DFT results

We ran optB86b-vdW on rhombohedral Rh4CoSi2 (R-3m) (up-up-down spin configuration) (remark: doubtful) and found that its relative energy vs. the run started with all spins parallel is -12.19 meV per Co atom.

When monoclinic C6F4I2 (P21/c) is calculated with r2SCAN+D3(BJ), the average electron effective mass is 0.78 mₑ.

We ran HSE06 on tetragonal Ba2Pd4AuP3 (P-4m2) and found that its calculated energy gap is 0.0 eV.

When trigonal Eu2GeN2O2 (P-3m1) is calculated with SevenNet-0 (machine-learned potential), the shear modulus (VRH average) is 13.03 GPa, the polycrystalline Young's modulus (Hill) is 37.19 GPa, the C11 is 123.8 GPa, the C12 is 60.61 GPa, the C13 is 56.32 GPa and the C33 is 175.1 GPa.

We ran PBEsol on monoclinic LiScTiCoCu2Al3 (Pm) and found that its electronic density of states near the Fermi level (within about 0.2 eV) is 0.663 states/eV per atom, its shear modulus (VRH average) is 51.77 GPa, its polycrystalline Young's modulus (Hill) is 133.4 GPa, its polycrystalline Poisson's ratio ν (Hill average) is 0.289, its longitudinal sound speed in the polycrystalline material is 6.062 km s⁻¹ and its polycrystalline transverse sound velocity is 3.305 km s⁻¹.

We ran PBEsol on PtCuAl (Imma) and found that its calculated energy gap is 0.0 eV.

We ran r2SCAN on Fe3Zn (Immm) and found that its volume is 12 Å^3/atom.

When tetragonal Mg4Pd3In (P4/mmm) ([001] axis strained uniaxially by -2.4%) is calculated with r2SCAN, the calculated energy gap is 0.0 eV.

We ran SCAN on tetragonal In3Sb2As (I4/mmm) ([110] axis strained uniaxially by +1.6%) and found that its electronic density of states near the Fermi level (within about 0.2 eV) is 0.558 states/eV per atom.

We ran LDA on hexagonal MoRuCo (P63/mmc) and found that its electronic density of states near the Fermi level (within about 0.2 eV) is 0.699 states/eV per atom.

When AuSi4Sb2 (C2/m) is calculated with PBEsol, the electronic density of states near the Fermi level (within about 0.2 eV) is 0.353 states/eV per atom.

When orthorhombic PdSn4 (Ccce) is calculated with PBEsol (remark: doubtful), the electronic density of states near the Fermi level (within about 0.2 eV) is 0.395 states/eV per atom.

When InAl5PAs5 (Pmm2) is calculated with GFN1-xTB (tight binding), the volume is 22 Å^3/atom.

When rhombohedral Sc5Hf3C8 (R-3m) is calculated with r2SCAN, the volume is 13 Å^3/atom.

We ran TM on monoclinic InGa3Al4As8 (C2) (at 4.5 GPa) and found that its calculated energy gap is 1.2 eV.

We ran PBEsol on tetragonal Sc2Pd2Sn (P4/mbm) and found that its mass per unit volume is 7.567 g/cm³, its average nearest-neighbor distance ⟨d_NN⟩ is 2.744 Å, its cell length a is 7.460 Å, its lattice parameter c is 3.324 Å and its Sc-site bond length averaged over the 6 nearest neighbours is 2.763 Å.